DFT results

| Compound | Symmetry | Method | Mean distance from the Bi site to its 6 nearest neighbours [Å] |
|---|---|---|---|
| Bi3La6PSe2 | C2/m, no. 12 | r²SCAN | 3.269 |
| C2H5F6N2Bi | P21/c, no. 14 | r²SCAN+D3(BJ) | 2.004 |
| Sc6PBi5 | C2/m, no. 12 | r²SCAN | 2.995 |
| TaNbAsBi | Cm, no. 8 | r²SCAN | 2.900 |